First-principles data

ZrV3O9 in Cc by r2SCAN+U -> crystallographic density D_x 2.92 g cm⁻³, energy relative to competing phases 50 meV per atom
Sn₄GaCd₈TaGe₂P₁₆ in I4̄, tetragonal, without spin polarization by r2SCANh -> crystallographic density D_x 4.88 g cm⁻³
BiSrSbO₆ in P312, trigonal by r2SCAN -> crystallographic density D_x 6.21 g cm⁻³, energy relative to competing phases 15 meV per atom, cohesive energy 4.41 eV/atom
Ga₂ZnLi₆ in R3̄m, rhombohedral by r2SCAN -> crystallographic density D_x 3.04 g cm⁻³, energy relative to competing phases 22 meV per atom, cohesive energy 2.09 eV/atom, DOS at the Fermi level 0.26 per eV per atom
WIr2Zn in Pmmm by r2SCAN -> crystallographic density D_x 18.29 g cm⁻³, cohesive energy 6.18 eV/atom, DOS at the Fermi level 0.427 per eV per atom
CuPt₄ in I4/m, tetragonal by r2SCAN -> crystallographic density D_x 19.16 g cm⁻³, energy relative to competing phases 32 meV per atom, cohesive energy 5.41 eV/atom, DOS at the Fermi level 1.30 per eV per atom
NiSmP in P6₃/mmc, hexagonal by r2SCAN -> crystallographic density D_x 7.51 g cm⁻³, energy relative to competing phases 7 meV per atom, DOS at the Fermi level 0.57 per eV per atom
CuKSe in P6₃/mmc, hexagonal by r2SCAN+rVV10 -> crystallographic density D_x 4.27 g cm⁻³, cohesive energy 3.39 eV/atom
Ca2LaGeN in P4/mmm by r2SCAN -> crystallographic density D_x 4.40 g cm⁻³, energy relative to competing phases -26 meV per atom, cohesive energy 4.43 eV/atom, DOS at the Fermi level 0.02 per eV per atom
Ga₂Rh₂Sr in Fddd, orthorhombic by r2SCAN -> crystallographic density D_x 7.06 g cm⁻³, energy relative to competing phases -54 meV per atom, cohesive energy 4.44 eV/atom, DOS at the Fermi level 0.02 per eV per atom
NiIrO4 in Cmmm by r2SCAN+U -> crystallographic density D_x 8.41 g cm⁻³, energy relative to competing phases -5 meV per atom, DOS at the Fermi level 0.25 per eV per atom
AuPd₂La in P4/mmm, tetragonal by r2SCAN -> crystallographic density D_x 11.65 g cm⁻³, energy relative to competing phases 77 meV per atom, cohesive energy 4.62 eV/atom, DOS at the Fermi level 0.23 per eV per atom
Pb₂Cd₂SbP₃ in C2, monoclinic by r2SCAN+rVV10 -> crystallographic density D_x 6.16 g cm⁻³, energy relative to competing phases 180 meV per atom, cohesive energy 2.73 eV/atom, DOS at the Fermi level 0.00 per eV per atom
MgSn2As2 in R-3m by r2SCAN+rVV10 -> crystallographic density D_x 5.76 g cm⁻³, energy relative to competing phases 38 meV per atom, cohesive energy 3.26 eV/atom, DOS at the Fermi level 0.22 per eV per atom
LaCu2In in Fm-3m, no spin by r2SCAN -> crystallographic density D_x 7.86 g cm⁻³, cohesive energy 3.82 eV/atom, DOS at the Fermi level 0.353 per eV per atom
Ga₁₀Ge₂O₁₉ in P1, triclinic by r2SCAN -> crystallographic density D_x 4.89 g cm⁻³, energy relative to competing phases 58 meV per atom, cohesive energy 4.88 eV/atom
Ni₂₇GeSi₂₆ in Pm3̄m, cubic by r2SCAN -> crystallographic density D_x 6.66 g cm⁻³, cohesive energy 4.87 eV/atom, DOS at the Fermi level 0.211 per eV per atom
Nb₅₄S in P4/mmm, tetragonal, without spin polarization by r2SCAN -> crystallographic density D_x 8.44 g cm⁻³, cohesive energy 6.39 eV/atom, DOS at the Fermi level 1.261 per eV per atom
Sn₃AgHf₅ in P6₃/mcm, hexagonal by r2SCAN -> crystallographic density D_x 11.96 g cm⁻³, energy relative to competing phases 25 meV per atom, cohesive energy 5.33 eV/atom, DOS at the Fermi level 0.63 per eV per atom
CrGa2 in P4/mmm by r2SCAN -> crystallographic density D_x 6.18 g cm⁻³, energy relative to competing phases 37 meV per atom, cohesive energy 3.13 eV/atom, DOS at the Fermi level 0.50 per eV per atom
L11 PtPd by r2SCAN -> crystallographic density D_x 16.58 g cm⁻³, energy relative to competing phases -4 meV per atom, cohesive energy 4.93 eV/atom, DOS at the Fermi level 1.62 per eV per atom
PdDy₂Tb in Pnma, orthorhombic by PBEsol -> crystallographic density D_x 9.38 g cm⁻³, DOS at the Fermi level 1.05 per eV per atom
zinc sulphide in P6₃mc, hexagonal by r2SCAN -> crystallographic density D_x 4.13 g cm⁻³, energy relative to competing phases -599 meV per atom, cohesive energy 3.19 eV/atom [experiment: ZnS (wurtzite, P63mc): density 4.102 g/cm³; ZnS (zinc blende, F-43m): cohesive energy 609 kJ/mol]
Cu2SeBr in I-42d by HSE06+D3 -> crystallographic density D_x 5.62 g cm⁻³, energy relative to competing phases 111 meV per atom
Co10Ge3O16 in R-3m by r2SCAN+U -> crystallographic density D_x 5.94 g cm⁻³, energy relative to competing phases -8 meV per atom
manganese thiochromite in C2/m, monoclinic by r2SCAN+rVV10 -> crystallographic density D_x 3.97 g cm⁻³, energy relative to competing phases 24 meV per atom, cohesive energy 4.41 eV/atom
Ba2Pd5As3 in Ibam by r2SCAN -> crystallographic density D_x 8.08 g cm⁻³, energy relative to competing phases 58 meV per atom, cohesive energy 4.08 eV/atom, DOS at the Fermi level 0.62 per eV per atom
PtIn31S32 in P1 by r2SCAN -> crystallographic density D_x 5.14 g cm⁻³, energy relative to competing phases 52 meV per atom, cohesive energy 3.39 eV/atom
TiZn₇Mg₂₄Te₃₂ in P4̄3m, cubic by r2SCAN+rVV10 -> crystallographic density D_x 4.16 g cm⁻³, energy relative to competing phases 30 meV per atom, cohesive energy 3.08 eV/atom
thallium tungstate in P3̄m1, trigonal by r2SCAN -> crystallographic density D_x 7.79 g cm⁻³, energy relative to competing phases 10 meV per atom, cohesive energy 5.11 eV/atom [experiment: Tl2WO4 (hexagonal): density 7.854 g/cm³]
Pb₂Sb₂Te₅ in P3̄m1, trigonal by r2SCAN+rVV10 -> crystallographic density D_x 7.16 g cm⁻³, energy relative to competing phases 10 meV per atom, cohesive energy 2.98 eV/atom
Ir₃Ti₂La in P6/mmm, hexagonal by r2SCAN -> crystallographic density D_x 12.23 g cm⁻³, cohesive energy 6.63 eV/atom, DOS at the Fermi level 0.438 per eV per atom